Computed values

Crystal, Symmetry, Case, Functional, Formation energy per atom [eV per atom]
trigonal CaLaIO6, "P-31c, No. 163", no spin, GGA-PBE, -1.87